Computed values

Within HSE06 hybrid DFT, tetragonal WRu5Al4 in P4/mmm is found to have a density of states N(E) averaged over approximately EF ± 0.2 eV of 0.390 states/eV per atom, a modulus of rigidity (Hill average) of 125.4 GPa, a Hill-averaged Young's modulus of 318.8 GPa, a C11 of 376.9 GPa, a C12 of 141.5 GPa and a C13 of 163.4 GPa.
Within r²SCAN+SOC, W2IrRh in Pmm2 is found to have a density of states N(E) averaged over approximately EF ± 0.2 eV of 0.652 states/eV per atom and an average band velocity magnitude at EF of 5.177 10⁵ m/s.
tetragonal In4BiSb3 in I4mm was studied in r²SCAN+D4, where its density of states N(E) averaged over approximately EF ± 0.2 eV equals 0.314 states/eV per atom.
trigonal ZrHfNbN3 in P3m1 (-2.25% biaxial strain in the (0001) plane) was studied in HSE06 hybrid DFT, where its density of states N(E) averaged over approximately EF ± 0.2 eV equals 0.272 states/eV per atom and its mean biaxial stress (tension positive) equals -10.88 GPa.